Simulation summary

Within rigid-ion Morse (force field), ZrGeSi2O8 [Imm2, orthorhombic] is found to have a V/N of 10 Å^3/atom. Within HSE06, an atomically thin sheet of GaTe (in-plane εxx = εyy = +3%) is found to have a computed band gap of 1.9 eV. Ta2ZrN3 [C2/m, monoclinic] (under 10 GPa) was studied in PET-MAD-S 1.6 (machine-learned potential), where its V/N equals 11 Å^3/atom. Within PBE+D3(BJ), ZrHf2Se3Te3 [P3m1, trigonal] is found to have a cell length a of 3.800 Å, a lattice parameter c of 19.12 Å, a ρ of 7.418 g/cc, an avg. NN distance rNN of 2.740 Å, a distance from tellurium to the closest atom in its first coordination shell of 2.882 Å and a longest Te–neighbour distance in the first coordination sphere of 2.902 Å. Nb2SeS [P-6m2] (on the lattice of V2SeS) was studied in PBE, where its D(E) averaged from about 0.2 eV below to about 0.2 eV above EF equals 0.559 states/eV per atom and its average Fermi velocity equals 5.446 10⁵ m/s. Sn3SiGe2 [Imm2, orthorhombic] ((001) biaxial strain, ε = -1%) was studied in LDA, where its V/N equals 26 Å^3/atom. Within PBE+D3(BJ), WSeTe [P63mc, hexagonal] ((0001) biaxial strain, ε = -2.25%) is found to have a V/N of 21 Å^3/atom. NaCl-type NdO was studied in rSCAN, where its V/N equals 16 Å^3/atom. Within PBE, LTO CuLa2O4 is found to have a formation energy per atom of -2.6 eV per atom. In4TeSeS2 [Fmm2, orthorhombic] was studied in r2SCAN, where its cell length a equals 6.830 Å, its lattice constant b equals 11.57 Å, its lattice parameter c equals 11.65 Å, its ρ equals 5.265 g/cc and its avg. NN distance rNN equals 2.767 Å. D022 NbAl3 [I4/mmm] was studied in PBE, where its D(E) averaged from about 0.2 eV below to about 0.2 eV above EF equals 0.138 states/eV per atom. Within PET-OMat-S (machine-learned potential), rhombohedral TiBaO3 [R3m, rhombohedral] (-2% [0001] uniaxial strain) is found to have an energy relative to the unstrained structure of 3.459 meV/atom and a stress along the uniaxial loading direction (positive for tension) of -4.185 GPa.